First-principles data

According to r²SCAN with spin–orbit coupling, Na3PbF7 (space group Cm) has a r2SCAN+SOC band gap of 3.64 eV.
According to r²SCAN with spin–orbit coupling, TiLa2Rb2S6 (space group C2/m) has a r2SCAN+SOC band gap of 1.82 eV.
According to r²SCAN with spin–orbit coupling, Ag2CaBa2S4 (space group C2/m) has a r2SCAN+SOC band gap of 1.88 eV.
At the r²SCAN with spin–orbit coupling level, BaSc2P4O14 (space group P-1) shows a r2SCAN+SOC band gap of 5.67 eV.
According to r²SCAN with spin–orbit coupling, HgCu2SiTe2Se2 (space group C2) has a r2SCAN+SOC band gap of 0.18 eV.
At the r²SCAN with spin–orbit coupling level, Ba2OBrF (space group P3m1) shows a r2SCAN+SOC band gap of 3.66 eV.
According to r²SCAN with spin–orbit coupling, Li3NaGeO4 (space group I41/a) has a r2SCAN+SOC band gap of 4.56 eV.
According to r²SCAN with spin–orbit coupling, rubidium tetraperoxoniobate (space group I-42m) has a r2SCAN+SOC band gap of 3.33 eV.